Calculated properties

formula & system & theory & remark & large-signal out-of-plane permittivity over ±1 MV/cm & field-induced polarization perpendicular to the film at 1 MV/cm, for the stiffer field polarity [μC cm⁻²] & out-of-plane W$_{st}$ at 1 MV/cm (stiffer field polarity) [J/cm³] \\
\hline
r-TiO$_2$ (rutile phase) & (101) film at +0.5% biaxial strain, space group P1, the ideal rutile cell's axes, single domain at 0 K and fixed strain & r²SCAN+rVV10 with PBEsol's Born charges and ε∞ & this method missed its lab check; its symmetry isn't settled; undoped rutile TiO2 comes out much too soft & 291 & 25.58 & 10.47 \\